Calculated properties

first transition state in the aqueous cleavage of the Hf-O bond of Hf(OH)3-OZr(OH)3 (a cluster model of doped or mixed HfO2) by F⁻, 3 further explicit waters, etchant at 1 mol/L, a path on which the metal first binds the new group; at this point: Hf-F forms by ωB97M-V/SMD//B3LYP-D4 → WBI(Hf–O_leaving) 0.78, central Hf atomic charge (IAO) 1.74 e, IAO atomic charge on the departing O atom -0.86 e, forming-bond Hf–F Wiberg index 0.08
zircon-type HfSiO4, Hf vacancy, charge -1, spin 1/2, about C1 symmetry, nucleus: Si with 4 O at 1.63 Å, 3.45 Å from the atom with the most spin by r2SCAN on HSE06 geometries (remark: this charge is never the stable one) → integrated spin magnetization in the atom's Voronoi volume 0.000 electrons
extra Si atom adsorbed on the terminating Si layer of MnP-type IrSi(011), unreconstructed surface, lowest-energy termination by r2SCAN (remark: not checked against measurements; the perfect crystal would probably distort at 0 K; the crystal distorts easily, so it may depend on the cell; may not be converged with the cell's size) → E_f^eff at 300 °C (relative to stoichiometric bulk) 0.85 eV
amorphous InGaZnO4 of low density (4.75 g/cm³), O atom (bonded to 2 In and 2 Ga; 3.35 Å from the defect) at an O vacancy (charge 0; the missing O was bonded to 1 In, 1 Ga and 1 Zn; nearest metals In at 1.7 Å, Ga at 1.7 Å, Zn at 2.4 Å, Ga at 3.0 Å and Zn at 3.7 Å) by r2SCAN (remark: such values missed their lab check; a learned potential made the glass) → ¹⁷O quadrupole coupling C_Q (eQV_zz/h) 4.02 MHz, asymmetry parameter of the nuclear quadrupole interaction 0.18
first transition state in the aqueous cleavage of the Si-N bond of Si(NH2)-NH at a corner of the cage Si4(NH)6, whose other corners bear H (a cluster model of silicon nitride) by OH⁻, 3 further explicit waters, etchant at 1 mol/L, associative path; at this point: Si-O forms by ωB97M-V/SMD//B3LYP-D4 → WBI(Si–N_leaving) 0.66, central Si atomic charge (IAO) 1.68 e, IAO atomic charge on the departing N atom -1.15 e, forming-bond Si–O Wiberg index 0.17
Al replacing Hf in the TaN(001)/m-HfO2(001)/TaN(001) MIM stack, 3.2 Å from the electrode's outer plane at interface 1, in the monoclinic HfO2, at a site bonded to 1 N + 6 O, 7.5×10¹³ per cm² by LAK (remark: one site in one model; the defect moves or rebonds away from this site; includes another atom's leaving its site; not checked against measurements) → E^f with the electron chemical potential at the electrode Fermi level, referred to elemental fcc Al and hcp Hf 2.08 eV
Hf-doped SrTiO3 perovskite (1 Hf replacing Ti per 4 f.u.), stress-free, space group P1, pseudocubic axes a ≤ b ≤ c by r2SCAN+rVV10 (remark: this method missed its lab check; the cell is polar, so this may be a frozen ferroelectric's response; its symmetry isn't settled; omits the quantum motion that keeps real SrTiO3 non-polar) → soft-mode frequency along the a axis 68 cm^-1, soft-mode frequency (E ∥ b) 68 cm^-1, soft-mode frequency (E ∥ c) 168 cm^-1, soft-mode share of the a-axis lattice permittivity 0.45, proportion of the ionic dielectric response along b arising from the soft phonon 0.46, soft-mode fraction of the ionic dielectric constant along c 0.21
clean β-Ga2O3(010) surface, reaction Ga(HCOO)3* + 3 H* (on O) → Ga vacancy holding 3 H + Ga(HCOO)3(g) at a top Ga atom (originally bonded to 3 O), surface area of 1.37 nm² per cell by r2SCAN+rVV10 (remark: not checked against measurements; a state may be metastable; the surface is metastable, as it has a lower form) → E_des of the etch product 5.01 eV